DFT results

Task: estimate the r²SCAN result for MgZnCuInS4 in I-4 (+2.25% shear strain between [001] and [110]).
Answer: calculated band gap 1.37 eV

Task: estimate the B1WC result for Si6GeC5 in P31m.
Answer: calculated band gap 2.36 eV